First-principles data

## LaNiN in P42/mmc, Cl substituting for N, 1 in 8
PBEsol results
DOS within ~0.4 eV of EF: 0.574 states/eV per atom

## Ba8ZnGa2 in C2/m
PET-MAD-S 1.6 (machine-learned potential) results
remark: without LO-TO splitting
highest optical phonon frequency at Γ: 112 1/cm

## (1 0 0)-oriented Hf8C2N3 surface in C2/m, t_film = 10.5 Å
PBEsol results
work function: 4.91 eV

## SrBiBS4 in P-1, neutral H interstitial, 28 atoms per supercell
r2SCAN+rVV10 results
calculated maximum bandgap in the neighbourhood of the Fermi energy: 1.923 eV
calculated energy gap between occupied and unoccupied states: 0.000 eV